DFT results

Formula; Symmetry; System; Theory; Remark; Result
monoclinic HfO2; P21/c; Na on Hf's site, net spin 3 μB at charge +2 and 2 μB at charge +1; r²SCAN; "the spin is unsure; the same atoms are lower as another defect; one charge would lose its carrier to a band; the host itself traps this carrier about as well; this method missed its lab check"; "(2+/+) thermodynamic transition level above the valence band edge -0.21 eV; (2+/+) thermodynamic transition level below the conduction band edge 4.80 eV"
a free-standing (001) film of 6 cation layers cut from polar orthorhombic (Pca21) Hf0.5Zr0.5O2; -; polar axis c, Hf and Zr in alternate planes, 1×2 cell, with 2 × (OH⁻ added on the positive face and H⁺ added on the negative face), doped with 2 N for O and 1 O vacancy per 53 Å² cell, dopants in the outermost cation layer at the polarization's negative face; PBEsol on r²SCAN+rVV10 geometries; "not checked against measurements; includes a lasting rearrangement of the host"; nitrogen incorporation energy with uptake of NH3 and release of H2O 1.761 eV per N
amorphous oxide with a metal composition of In:Ga:Zn = 3:2:1; -; O atom (bonded to 3 In and 1 Zn at 2.02 to 2.30 Å), defect-free, melt-quenched sample 1; r²SCAN; "such values missed their lab check; a learned potential made the glass; the sign means little, as η is near 1"; "¹⁷O quadrupole coupling C_Q (eQV_zz/h) 2.08 MHz; EFG asymmetry parameter η 0.95"
zinc-blende GaP; #216; Ta_Ga center; HSE06; a charge may not be stable; most positive stable charge 2 e
bixbyite In2O3; #206; Sn_In–N_O complex, q = 0, In site (6 × O, 2.18 Å); r²SCAN; such values missed their lab check; "defect-induced change in the 1s binding energy of one oxygen atom 3.6 Å from the center of the defect (initial-state model, relative to the perfect crystal) -0.01 eV; defect-induced change in the 1s binding energy of one oxygen atom 3.7 Å from the center of the defect (initial-state model, relative to the perfect crystal) -0.24 eV"
InP; #216; CTB on (111), rotational twin, ε_zz = +3% (z normal to the twin plane), with the work term at that fixed stress included; r²SCAN; not checked against measurements; planar fault energy 7.0 mJ/m²
anatase TiO2 co-doped with 1 Ca and 2 Ta on Ti sites per 16 formula units; -; most stable configuration found, fully relaxed cell, P1 symmetry; r²SCAN+rVV10; not checked against measurements; calculated band gap E_g 2.51 eV
corundum (Al2O3); -; V_O–V_O complex, charge +1, spin 1/2, about Ci symmetry, nucleus: O with 4 Al at 1.85 to 2.00 Å, 1.95 Å from the atom with the most spin, mean of 2 alike; DD-PBE0 on HSE06 geometries; -; "a_iso(¹⁷O) -22.4 MHz; electron–nuclear dipolar coupling constant T for ¹⁷O (A∥ = A_iso + 2T) -3.55 MHz; C_Q(¹⁷O) 2.86 MHz; atomic spin population (Voronoi partitioning) 0.024 electrons"
one Fe atom on free-standing monolayer 1H-MoSe2 with O in place of one Se of the upper face; -; -; HSE06+rVV10 on r²SCAN+rVV10 geometries; "not checked against measurements; assumes that the spin changes freely"; "energy barrier for penetration through the sheet from above, measured from the landing site 1.58 eV; through-sheet diffusion barrier from below, starting at the landing site 1.00 eV"
single W adatom on Si(100)-(2×1), with one NH2 and one H on each dimer, and every NH2 on the same side of the row; -; allowing chemical reaction with the surface; r²SCAN+rVV10; "this method missed its lab check; an atom lies within the surface; it reacts with the surface, and a lower structure may well be missing"; adatom binding energy E_b, free-atom reference (positive = bound) 4.42 eV
fcc Au; -; Sc_Au center; r²SCAN; the same calculation in PBEsol missed its lab check; "relaxation volume 1.7 Å³; dE_f/dε for biaxial strain in the (111) plane, tension positive -9 meV/%; strain coefficient of the formation energy for uniaxial stress along [100], tension positive -1 meV/%"
freestanding (-111)-oriented monoclinic ZrO2 (P21/c) thin film with a thickness of 5 cation layers; -; each surface carrying 3 added H2O per 44 Å²; PBEsol on r²SCAN+rVV10 geometries; "not checked against measurements; sensitive to the arrangement of H"; magnitude of the vacuum-level offset between the two faces 0.00 eV
Ir substitutional at the Mo site of freestanding single-layer 2H-MoS2; -; -; r²SCAN+rVV10 + SOC; such values missed their lab check; "acceptor ionization energy (0/-) 1.44 eV; (0/-) thermodynamic transition level below the conduction band edge 0.29 eV; (0/-1) charge transition level relative to the vacuum level -4.68 eV"
S_W in freestanding 1L WS2 (2H phase, biaxial strain ε = +4%); -; -; HSE06; such values missed their lab check; "(+/0) thermodynamic transition level above the valence band edge -0.20 eV; donor ionization energy (+/0) 1.58 eV; (+1/0) charge transition level relative to the vacuum level -6.09 eV"
the gas-phase dissociative electron attachment e⁻ + GaCl2(OMe) → GaCl(OMe)⁻ + Cl; -; -; ωB97M-V//ωB97X-D3(BJ); not checked against measurements; 0 K thermochemical threshold energy 1.46 eV
β-Si3N4(0001) with 6.0 OH and 6.0 NH per nm², carrying the product of O-H* + MoF6 → O-MoF5* + HF; -; H2 adsorbed, A = 1.50 nm², P = 10 Pa; transition-state theory on HSE06-D3(BJ)//r²SCAN+rVV10; "not checked against measurements; the slab has a lower form"; log10 of the equilibrium fractional coverage by the intact molecule at 250 °C, ignoring reactions -7.7
HfO2 (polar orthorhombic Pca2₁) doped with Ba on 6.25% of the cation sublattice and charge-balanced by vacancies on 3.12% of O sites; -; stress-free, one Hf30Ba2O62 SQS, monodomain, 1 = long axis, 3 = polarization direction with fluorite as the nonpolar reference; PBEsol; not checked against measurements; "elastic tensor component C44 86 GPa; elastic tensor component C55 77 GPa; elastic tensor component C66 104 GPa"
BN; F-43m; As on N's site; G₀W₀@r²SCAN + r²SCAN relaxation energies; "the host's gap may be too narrow; not converged with the cell's size; not checked against measurements"; "(2+/+) thermodynamic transition level above the valence band edge 0.36 eV; (+/0) thermodynamic transition level above the valence band edge 1.01 eV"
gaseous Al(vinyl)2; -; name: divinylaluminium; ωB97X-D3(BJ); -; "distance between the central Al atom and a coordinating C atom 1.958 angstrom; C–Al–C valence angle 119 deg"
NiSi2; Fm-3m; free-standing 0.62 nm thick (111) film, 6 atomic layers, both faces Si-terminated and cut 0.78 Å above the next Ni layer, with 8 Cl atoms/nm² adsorbed in an ordered layer on the top face, 300 K, current along [1-21]; PBEsol on rescaled r²SCAN geometries; not checked against measurements; "ballistic conductance per unit width for a Fermi level shift of -0.2 eV 7.02 G₀/nm; ballistic conductance per unit width for a Fermi level shift of -0.1 eV 7.06 G₀/nm; ballistic conductance per unit width for a Fermi level shift of +0.1 eV 3.81 G₀/nm; ballistic conductance per unit width for a Fermi level shift of +0.2 eV 3.47 G₀/nm"
surface step Mo(CH2CHCH2)* + O* → Mo* + CH2CH(CH2)O* on the Mo(111) surface; -; -; rev-vdW-DF2; "the saddle has no imaginary mode on a rigid slab; the saddle is only one stage's, and another may be higher; DFT didn't follow the whole path"; "length of the breaking Mo-C bond in the transition state 3.29 angstrom; length of the forming C-O bond in the transition state 1.47 angstrom; net Bader charge of the adsorbate at the transition state -1.53 e; ZPE correction to E_a,fwd 0.00 eV"
the gas-phase dissociation BCl(NEtMe) → B(NEtMe) + Cl; -; -; CCSD(T)//ωB97X-D3(BJ); not checked against measurements; 0 K bond dissociation energy 3.64 eV
perovskite phase of SrTiO3; -; P-1 film in (111) orientation, strained -0.5% along both in-plane directions; r²SCAN+rVV10; "not checked against measurements; its symmetry isn't settled"; "mean Sr–X distance (X = bonded atom) 2.735 angstrom; min. Sr bond length 2.623 angstrom; effective coordination number (ECoN) of Sr 11.6; maximum displacement d_max of Sr from its ideal site 0.00 angstrom; mean Ti–X distance (X = bonded atom) 1.948 angstrom; min. Ti bond length 1.946 angstrom"
the gas-phase reaction Mg(acac)2 → Mg(acac) + acac; -; acac: acetylacetonato; r²SCAN-D4//PBE0-D3(BJ); not checked against measurements; bond dissociation enthalpy, ΔH_298 513.2 kJ/mol
the gas-phase dissociation Zr(O)H → ZrO + H; -; -; CCSD(T)//ωB97X-D3(BJ); "not checked against measurements; some of this molecule's thresholds have a large triples correction; a ground state's spin is unsure"; 0 K bond dissociation energy 2.69 eV
α-cristobalite SiO2(101) with 4.9 single silanols per nm²; -; "surface O atom (bonded to Si, and to Al of the adsorbate; 0.3 Å below the adsorbate-free surface's top heavy atom) beside the adsorbed product of the step O-AlMe(OiPr)* + H → O-AlMe(OCMe2)* + H2 (earlier: AlMe2(OiPr) monomer binds at O-H and loses Me as CH4), coverage 0.61 per nm²"; HSE06 ΔSCF on r²SCAN+rVV10 geometries; "its lab check passed, but had no case like this; the product may have lower forms"; "O 1s core-electron binding energy (CEBE) from the adsorbate-free substrate's vacuum level on a scale anchored to one measured line 536.70 eV; O 1s binding energy shift relative to the substrate peak -1.25 eV"
elementary step HCN* + * → CN* + H* on Mo3Si(110) with Si termination; -; -; harmonic transition-state theory on RPBE//rev-vdW-DF2; -; "log10 of the forward rate coefficient in s⁻¹ at 200 °C 6.4; log10 of the forward rate coefficient in s⁻¹ at 300 °C 7.7; log10 of the forward rate coefficient in s⁻¹ at 400 °C 8.6; log10 of the reverse rate coefficient in s⁻¹ per surface site at 300 °C, for unit coverages of the reacting species 11.9; log10 of the reactive sticking probability at 300 °C -4.2"
am-InGaZnO4; -; "O atom (bonded to 2 In and 1 Zn; 3.99 Å from the defect) at an O vacancy (charge +2; the missing O was bonded to 3 In and 1 Zn; nearest metals In at 2.2 Å, In at 2.4 Å, Zn at 2.5 Å, In at 2.5 Å and Zn at 3.1 Å)"; r²SCAN; "such values missed their lab check; a learned potential made the glass"; "¹⁷O quadrupole coupling C_Q (eQV_zz/h) 4.27 MHz; EFG asymmetry parameter η 0.37"
the gas-phase reaction Ni(CO)3(SMe2) → Ni(CO)2(SMe2) + CO; -; -; ωB97M-V//PBE0-D3(BJ); "this method missed its lab check; unsure, as CCSD(T) disagrees"; "bond dissociation enthalpy, ΔH_298 93.1 kJ/mol; Gibbs free energy change of the reaction at 298 K and 1 bar 48 kJ/mol; Gibbs free energy change of the reaction at 500 K and 1 bar 16 kJ/mol; Gibbs free energy change of the reaction at 700 K and 1 bar -15 kJ/mol"
perovskite SrTiO3 with 1 Al for Ti and 1 interstitial H in 4 formula units; -; lowest arrangement found, stress-free, space group P1, pseudocubic axes a ≤ b ≤ c; PBEsol on r²SCAN+rVV10 geometries; not checked against measurements; "mean Born effective charge Z*_aa of H 0.73 e; average Born effective charge of H along the b axis 0.33 e; average dynamical effective charge of hydrogen in the c direction 0.86 e"
NEt3 adsorbed on bare W(110); -; molecularly adsorbed at 0.88 per nm²; r²SCAN+rVV10; -; "Q_Bader(adsorbate), net -0.05 e; adsorbate-induced work-function shift, Δφ -1.49 eV"
Ge; #227; ordered alloy with Mg substituting for 1 of 16 Ge atoms, F-43m Ge15Mg cell, zero net charge, (111)[11-2] shear deformation with all other strains free to relax; RPBE; -; "shear force per unit deformed area at 21% shear strain 3.52 GPa; shear force per unit deformed area at 24.5% shear strain 3.66 GPa; shear force per unit deformed area at 28% shear strain 3.60 GPa; shear force per unit deformed area at 31.5% shear strain 3.40 GPa"